r2SCAN+rVV10 gives ordered Sn₀.₅Si₀.₅O₂ (1 0 0) [P4̄2₁m] (4.5 Å slab) (remark: doubtful: it includes the strain energy of another functional's geometry) a γ_surf of 0.83 J/m^2. GGA-PBE predicts that ordered Cd₀.₅Zn₀.₅Se (112̄0) [R3m] (6.2 Å slab) (remark: doubtful: it includes the strain energy of another functional's geometry) has a γ_surf of 0.28 J/m^2. rigid-ion Morse (force field) predicts that ordered Ge₀.₅Si₀.₅O₂ (0 1 0) [P2₁/c] (6.5 Å slab) has a γ_surf of 1.86 J/m^2. PBE+D3(BJ) predicts that wurtzite cadmium sulfide (101̄0) [P6₃mc] (7.3 Å slab) (remark: doubtful: it includes the strain energy of another functional's geometry) has a γ_surf of 0.48 J/m^2. optB88-vdW gives chalcopyrite-type zinc tin antimonide (1 1 0) (6.7 Å slab) (remark: doubtful: it includes the strain energy of another functional's geometry) a γ_surf of 0.60 J/m^2. EAM (force field) gives omega-zirconium (0001) (8.4 Å slab) a γ_surf of 1.68 J/m^2. As measured, Zr (α (hcp), P63/mmc) has a mean surface energy of 1.9 J/m². GGA-PBE gives the (0001) surface of InGaO3 [R-3] (14.3 Å film) a γ_surf of 1.00 J/m^2. GGA-PBEsol gives Al₂GeSiO₇ (0 1 0) [Cm] (7.8 Å slab) a γ_surf of 1.67 J/m^2. GGA-PBE predicts that ordered Hf₀.₅Ti₀.₅O₂ (1 0 0) [P4̄2₁m] (7.1 Å slab) has a γ_surf of 0.93 J/m^2. GGA-PBE predicts that the (1 1 0) face of hafnium silicate (HfSiO₄) [F4̄3m] (5.8 Å slab) (remark: doubtful: it includes the strain energy of another functional's geometry) has a γ_surf of 1.52 J/m^2. MACE-MPA-0 (machine-learned potential) gives the (100) surface of ZnSiO3 [C2/m] (11.8 Å film) a γ_surf of 1.46 J/m^2. GGA-PBE gives ordered Ga₀.₆Al₀.₄P₀.₈As₀.₂ (1 0 0) [Imm2] (7.9 Å slab) a γ_surf of 0.76 J/m^2. LDA predicts that dhcp cobalt (0001) (9.9 Å slab) (remark: doubtful: it includes the strain energy of another functional's geometry) has a γ_surf of 2.71 J/m^2. As measured, Co (phase not stated) has a mean surface energy of 2.282 J/m² (high temperature, printed temperature unit doubtful). PET-OMat-S (machine-learned potential) predicts that TiVSi₂ (0 1 0) [Cmmm] (4.2 Å slab) has a γ_surf of 1.05 J/m^2. LDA gives TaNbO₅ (1 0 0) [Pmn2₁] (9.5 Å slab) a γ_surf of 0.95 J/m^2. RPBE+D3 predicts that Sb₂SeTe₂ (0 1 0) [Cm] (4.2 Å slab) (remark: doubtful: it includes the strain energy of another functional's geometry) has a γ_surf of 0.35 J/m^2. PET-OMat-S (machine-learned potential) gives E-phase TiNiSi (0 0 1) (7.0 Å slab) a γ_surf of 2.39 J/m^2. LDA predicts that Th2S3-type titanium(III) oxide (1 0 0) (15.8 Å slab) (remark: doubtful: it includes the strain energy of another functional's geometry) has a γ_surf of 2.05 J/m^2. PET-MAD-S 1.6 (machine-learned potential) gives the (111) surface of Cs2TiCl6 [Fm-3m] (5.9 Å film) a γ_surf of 0.09 J/m^2. GGA-PBEsol gives the (0 0 1) face of lanthanum tantalate (LaTaO₄) [C2/m] (14.2 Å slab) a γ_surf of 0.90 J/m^2. revPBE predicts that TiWO₅ (1 0 0) [Pmn2₁] (5.7 Å slab) (remark: doubtful: it includes the strain energy of another functional's geometry) has a γ_surf of 0.47 J/m^2. GGA-PBEsol gives Hf₃C₂N (0 0 1) [Immm] (9.7 Å slab) a γ_surf of 4.30 J/m^2. GGA-PBEsol gives the (010) surface of brookite TiO2 [Pbca] (13.9 Å film) (remark: doubtful: it includes the strain energy of another functional's geometry) a γ_surf of 1.06 J/m^2. Experimentally, TiO2 (brookite, Pbca) has a mean surface energy of 1 J/m² (calorimetry). GGA-PBEsol predicts that PtNiSi₂ (0 1 0) [Pmc2₁] (17.3 Å slab) has a γ_surf of 2.33 J/m^2. PET-OMat-S (machine-learned potential) gives SrAgCoAs₂ (1 0 0) [P4/nmm] (6.5 Å slab) a γ_surf of 0.76 J/m^2. vdW-DF-cx gives ordered Ta₀.₅Nb₀.₅N (112̄0) [P6̄m2] (5.8 Å slab) (remark: doubtful: it includes the strain energy of another functional's geometry) a γ_surf of 3.66 J/m^2. EAM (force field) predicts that the (0 0 1) face of ferrite (iron) (7.1 Å slab) has a γ_surf of 1.79 J/m^2. Measurements on Fe (Im-3m) find a mean surface energy of 1.95 J/m². EAM (force field) predicts that NiAg (101̄0) [R3̄m] (4.7 Å slab) has a γ_surf of 1.16 J/m^2. WC gives TiMo (0 1 0) [Cmmm] (13.9 Å slab) (remark: doubtful: it includes the strain energy of another functional's geometry) a γ_surf of 2.40 J/m^2. PBE+D3 predicts that the (11-20) surface of Sr2Cl2BrI [R3m] (7.2 Å film) (remark: doubtful: it includes the strain energy of another functional's geometry) has a γ_surf of 0.36 J/m^2. PET-MAD-S 1.6+D3(BJ) (machine-learned potential) predicts that ordered Ga₁.₅Al₀.₅NP (0 1 0) [Cm] (8.8 Å slab) has a γ_surf of 1.08 J/m^2. MACE-MPA-0 (machine-learned potential) predicts that NbNiSi (1 1 0) [F4̄3m] (3.9 Å slab) has a γ_surf of 1.97 J/m^2.